First-principles data

| Crystal | Symmetry | System | Method | Remark | Result |
|---|---|---|---|---|---|
| BaGaGeF | P4/nmm | - | DFT (LDA) | - | DOS near E_F (about ±0.2 eV) 0.096 states/eV per atom |
| tetragonal W2Ir3Zn | No. 123 | - | HISS | - | DOS near E_F (about ±0.2 eV) 0.327 states/eV per atom |
| rhombohedral Zr3ON | No. 148 | - | BLYP | - | DOS near E_F (about ±0.2 eV) 0.509 states/eV per atom |
| tetragonal Ag2Rh5 | No. 139 | +3% uniaxial strain along [001] | r2SCAN+D3(BJ)-ATM | - | DOS near E_F (about ±0.2 eV) 1.109 states/eV per atom; total energy per atom referenced to zero strain 7.243 meV per atom; uniaxial tensile stress (negative in compression) 5.275 GPa |
| tetragonal PdPtAgGa | No. 139 | +2% biaxial strain in the (001) plane | MS-B86bl | - | DOS near E_F (about ±0.2 eV) 0.300 states/eV per atom |
| Sb3GaS4Te2 | Cm | on the lattice of In3GaS4Te2 | SOGGA | - | DOS near E_F (about ±0.2 eV) 0.160 states/eV per atom |
| LaAuSb2 | P4/nmm | - | r2SCAN+SOC | doubtful | DOS near E_F (about ±0.2 eV) 0.255 states/eV per atom |
| cubic V | No. 223 | - | DFT-r2SCAN | - | DOS near E_F (about ±0.2 eV) 1.146 states/eV per atom |
| orthorhombic Zn3Al | No. 65 | - | optPBE-vdW | doubtful | DOS near E_F (about ±0.2 eV) 0.289 states/eV per atom |
| LaAuGa2 | R-3m | +3% biaxial strain in the (0001) plane, other dimensions held | DFT-r2SCAN | - | DOS near E_F (about ±0.2 eV) 0.416 states/eV per atom; Fermi-surface average of v_F 6.164 10⁵ m/s; total energy per atom referenced to zero strain 25.79 meV per atom; ⟨σ_∥⟩ (tension positive) 5.818 GPa |
| tetragonal SrPdAuSi2 | No. 119 | -2.4% uniaxial strain along [110] | DFT-PBEsol | - | DOS near E_F (about ±0.2 eV) 0.456 states/eV per atom; total energy per atom referenced to zero strain 2.967 meV per atom; uniaxial tensile stress (negative in compression) -2.252 GPa |
| cubic ScCuPb | No. 216 | - | DFT-r2SCAN | - | DOS near E_F (about ±0.2 eV) 0.145 states/eV per atom |